DFT results

r²SCAN gives a neutral Hg vacancy (site 3 of 3) in Cd3Hg3S4Te2 (P3m1) (48-atom cell) an average nearest-neighbor outward relaxation at the defect site of -0.312 Å and a largest host-atom relaxation distance of 0.384 Å.

r²SCAN predicts that a neutral N monovacancy (site 2 of 3) in scandium gallium aluminum nitride (ScGa3Al2N6) (P-4m2) (48 atoms per supercell) has an average nearest-neighbor outward relaxation at the defect site of -0.026 Å and a largest host-atom relaxation distance of 0.079 Å.